{"compound": "monoclinic HfO2", "space_group": "P2_1/c, no. 14", "system": "B(O), on the 4e site with 3 Hf + 1 O neighbours at a mean 2.19 Å", "method": "G0W0@r2SCAN + r2SCAN relaxation energies", "remark": "the host's gap may be too narrow; not converged with the cell's size; not checked against measurements", "transition level above valence band (+3/+1) [eV]": 3.79}
{"compound": "beta-Ga2O3", "space_group": "C2/m, no. 12", "system": "Ti(i)", "method": "G0W0@r2SCAN + r2SCAN relaxation energies", "remark": "a lower state may be missing; less sure for a partly filled d or f shell; an unsure finite-size correction; the host's gap may be too narrow; not converged with the cell's size; not checked against measurements", "transition level above valence band (+4/+3) [eV]": 3.48, "transition level above valence band (+3/+2) [eV]": 3.81}
{"compound": "beta-Si3N4", "space_group": "P63/m", "system": "Hf on Si's site, net spin 1 μB at charge -1 and 0 μB at charge -2", "method": "DD-r2SCAN", "transition level above valence band (-1/-2) [eV]": 5.72, "transition level below conduction band (-1/-2) [eV]": 1.23}
{"compound": "Sc adatom on a freestanding 2H-WSe2 monolayer", "method": "rev-vdW-DF2", "remark": "such values missed their lab check", "transition level above valence band (+2/+1) [eV]": -0.22, "transition level below conduction band (+2/+1) [eV]": 1.82, "transition level relative to the vacuum level (+2/+1) [eV]": -5.53}
{"compound": "2H-MoS2", "space_group": "P6_3/mmc, no. 194", "system": "Si(i)", "method": "HSE06 hybrid DFT", "remark": "a lower state may be missing; this method missed its lab check", "transition level above valence band (+2/+1) [eV]": 0.82, "transition level below conduction band (+2/+1) [eV]": 0.63, "transition level above valence band (+1/-2) [eV]": 1.03, "transition level below conduction band (+1/-2) [eV]": 0.41}
{"compound": "V replacing S in isolated single-layer 2H-WS2", "method": "r2SCAN+rVV10", "remark": "such values missed their lab check", "transition level above valence band (+1/0) [eV]": 0.31, "transition level below conduction band (+1/0) [eV]": 1.66, "transition level relative to the vacuum level (+1/0) [eV]": -5.64, "transition level above valence band (0/-1) [eV]": 1.76, "transition level below conduction band (0/-1) [eV]": 0.22, "transition level relative to the vacuum level (0/-1) [eV]": -4.20}
{"compound": "3C-SiC", "space_group": "F-43m", "system": "Fe on Si's site, in its lowest form at each charge", "method": "HSE06 hybrid DFT", "remark": "the spin is unsure; not checked against measurements", "transition level above valence band (+1/0) [eV]": 0.59, "pressure coefficient of the transition level's height above the valence band (+1/0) [meV/GPa]": 19, "pressure coefficient of the transition level's depth below the conduction band (+1/0) [meV/GPa]": -21}
{"compound": "OH on S's site in free-standing monolayer 1T-PtS2", "method": "rev-vdW-DF2", "remark": "its spin or shape changed in this method; such values missed their lab check", "transition level above valence band (+1/0) [eV]": 0.90, "transition level below conduction band (+1/0) [eV]": 0.86, "transition level relative to the vacuum level (+1/0) [eV]": -5.66, "transition level above valence band (0/-1) [eV]": 1.64, "transition level below conduction band (0/-1) [eV]": 0.12, "transition level relative to the vacuum level (0/-1) [eV]": -4.92}